Calculations on beta-Y2NCl3 (uniaxially strained by +2.4% along [010], zero transverse strain) with PET-OMAD-S (machine-learned potential) yield an energy difference ΔE with respect to the unstrained lattice of 3.705 meV per atom and a tension-positive uniaxial stress of 2.175 GPa.